Calculated properties

Zr2Co3Ir (R-3m), (0001) surface, ending in half a plane of Zr over Ir and, on the other side, ending in half a plane of Zr over 3 Co / r2SCAN / mean surface energy: 2.39 J/m² / mean tensile surface stress averaged over directions: 2.6 N/m
Ba$_4$Ru$_3$O$_{10}$(021) surface (Cmce, #64), Ru termination above Ba and, on the other side, Ba termination above BaO / r2SCAN / mean surface energy: 0.93 J/m² / mean tensile surface stress averaged over directions: 0.7 N/m
CoIn$_2$(010) surface (P-1, #2), In termination above Co and, on the other side, In termination above In, In and 2 Co / r2SCAN / mean surface energy: 0.78 J/m² / mean tensile surface stress averaged over directions: 1.9 N/m
C$_2$H$_5$CuINS(11-20) surface (P31c, #159), Cu termination above Cu and I and, on the other side, H termination above 2 H / r²SCAN+rVV10 / mean surface energy: 0.26 J/m² / filled surface states above valence top: 0.37 eV / mean tensile surface stress averaged over directions: 0.0 N/m
LaAu$_3$Si(101) surface (I4mm, #107), Au termination above Si and, on the other side, Au termination above La / r2SCAN / mean surface energy: 1.05 J/m² / mean tensile surface stress averaged over directions: 0.4 N/m
Si$_2$BAs(001) surface (I-42d, #122), half a plane of BAs termination above 2 Si / r2SCAN / mean surface energy: 1.73 J/m² / mean tensile surface stress averaged over directions: 1.8 N/m
SrCaZnIn(100) surface (F-43m, #216), ZnIn termination above SrCa and, on the other side, SrCa termination above ZnIn / r2SCAN / mean surface energy: 0.89 J/m² / mean tensile surface stress averaged over directions: 0.4 N/m
BeZnSi2P4 (I-4), (001) surface, ending in half a plane of ZnSi over 2 P / r2SCAN / mean surface energy: 1.38 J/m² / empty surface states below conduction bottom: 0.71 eV / mean tensile surface stress averaged over directions: 1.8 N/m
La$_3$Y$_2$Mg$_3$(001) surface (Immm, #71), LaMg termination above Mg and, on the other side, Mg termination above La / r2SCAN / mean surface energy: 0.78 J/m² / mean tensile surface stress averaged over directions: 0.2 N/m
Sc4InAl3 (Pmma), (100) surface, ending in Sc2Al2 over Sc2InAl and, on the other side, ending in Sc2InAl over Sc2Al2 / r2SCAN / mean surface energy: 1.25 J/m² / mean tensile surface stress averaged over directions: 0.9 N/m
Ti$_6$O$_2$N(0001) surface (P-31m, #162), 2 O termination above 3 Ti and, on the other side, 3 Ti termination above N / r2SCAN / mean surface energy: 2.18 J/m² / mean tensile surface stress averaged over directions: -0.2 N/m
Sr$_2$Ti$_2$O$_5$(101) surface (P4/mmm, #123), Sr termination above TiO and, on the other side, TiO termination above O / r2SCAN / mean surface energy: 1.18 J/m² / mean tensile surface stress averaged over directions: 1.1 N/m
TiRuO$_4$(110) surface (Cmmm, #65), O termination above Ti and, on the other side, O termination above Ru / r2SCAN / mean surface energy: 1.28 J/m² / mean tensile surface stress averaged over directions: 1.0 N/m
La$_6$FeCoIn$_2$(001) surface (I4mm, #107), Fe termination above La$_4$Co and, on the other side, La$_2$In$_2$ termination above La$_4$Co / r2SCAN / mean surface energy: 0.75 J/m² / mean tensile surface stress averaged over directions: 1.0 N/m
Ag$_3$Ga$_2$AlSe$_6$(103) surface (I-4, #82), 3 Se termination above GaAl$_2$ and, on the other side, 3 Ag termination above 3 Se, 3 Ag, 3 Se and 3 Ga / r2SCAN / mean surface energy: 0.39 J/m² / mean tensile surface stress averaged over directions: 0.0 N/m
Y$_3$AgAu$_2$In$_3$(11-21) surface (P-62m, #189), 2 Au termination above 2 Y and, on the other side, AgIn termination above Y / r2SCAN / mean surface energy: 1.07 J/m² / mean tensile surface stress averaged over directions: 1.2 N/m
Mg$_3$Au$_2$Sn(100) surface (P4/mmm, #123), 2 Au (out of Au$_2$Sn) termination above 3 Mg and, on the other side, Sn (out of Au$_2$Sn) termination above 3 Mg / r2SCAN / mean surface energy: 0.91 J/m² / mean tensile surface stress averaged over directions: 0.8 N/m
MnInCr$_4$S$_8$(100) surface (F-43m, #216), half a plane of In termination above Cr$_2$S$_2$ / r2SCAN / mean surface energy: 0.65 J/m² / mean tensile surface stress averaged over directions: 1.6 N/m
Ba2Pd4In3Sn (P-4m2), (101) surface, ending in Ba over Ba and PdSn and, on the other side, ending in PdIn over PdIn and PdIn / r2SCAN / mean surface energy: 0.84 J/m² / mean tensile surface stress averaged over directions: 0.5 N/m
Al$_4$SbAs$_3$(100) surface (P-43m, #215), half a plane of Al termination above 2 As and, on the other side, half a plane of Al termination above SbAs / r²SCAN+rVV10 / mean surface energy: 1.16 J/m² / mean tensile surface stress averaged over directions: 0.1 N/m
Ba$_2$AgAuP$_2$(10-11) surface (P-6m2, #187), half a plane of Ba termination above Ag and, on the other side, half a plane of Ba termination above Au / r²SCAN+rVV10 / mean surface energy: 0.87 J/m² / mean tensile surface stress averaged over directions: 0.1 N/m
DyNiBi (F-43m), (111) surface, ending in Bi over Ni and, on the other side, ending in Dy over Ni / r2SCAN / mean surface energy: 1.50 J/m² / mean tensile surface stress averaged over directions: 1.4 N/m
K3OCl (Pnma), (010) surface, ending in KCl over K and, on the other side, ending in K over O / r²SCAN+rVV10 / mean surface energy: 0.32 J/m² / empty surface states below conduction bottom: 0.29 eV / mean tensile surface stress averaged over directions: 0.3 N/m
PrOs$_4$B$_4$(110) surface (P4$_2$/n, #86), Pr termination above B and, on the other side, B termination above Os / r2SCAN / mean surface energy: 2.31 J/m² / mean tensile surface stress averaged over directions: -0.4 N/m
Ta2Au (P42/mnm), (110) surface, ending in TaAu (out of TaAu2) over Ta2Au2 and, on the other side, ending in Au (out of TaAu2) over Ta6Au2 / r2SCAN / mean surface energy: 2.38 J/m² / mean tensile surface stress averaged over directions: 2.1 N/m
Lu3Cu4Si4 (Immm), (001) surface, ending in LuSi2 over Lu and, on the other side, ending in Lu over 2 Cu / r2SCAN / mean surface energy: 1.79 J/m² / mean tensile surface stress averaged over directions: 1.5 N/m
Ag$_2$ZnFeF$_7$ weberite(110) surface, half a plane of F termination above F and F / r²SCAN+U / mean surface energy: 0.46 J/m² / empty surface states below conduction bottom: 0.19 eV / mean tensile surface stress averaged over directions: 1.1 N/m
Co$_2$O(PO$_4$) (I4$_1$/amd, #141), (103) facet, O termination above P and, on the other side, O termination above O, Co and O / r2SCAN / mean surface energy: 1.09 J/m² / mean tensile surface stress averaged over directions: 2.6 N/m
YPt2B (P6222), (10-10) surface, ending in half a plane of Pt over YB and, on the other side, ending in half a plane of Pt over Pt / r2SCAN / mean surface energy: 1.83 J/m² / mean tensile surface stress averaged over directions: 1.7 N/m
Ga$_2$AlAsSe$_3$(001) surface (Cm, #8), half a plane of Ga termination above Se / r²SCAN+rVV10 / mean surface energy: 0.63 J/m² / mean tensile surface stress averaged over directions: -0.2 N/m
ZrRh3B (Pm-3m), (100) surface, ending in ZrRh over Rh2B and, on the other side, ending in Rh2B over ZrRh / r2SCAN / mean surface energy: 2.24 J/m² / mean tensile surface stress averaged over directions: 2.7 N/m
CuGaSeS(11-1) surface (Cc, #9), S termination above Ga and, on the other side, Cu termination above S and Cu / r2SCAN / mean surface energy: 0.54 J/m² / mean tensile surface stress averaged over directions: -0.3 N/m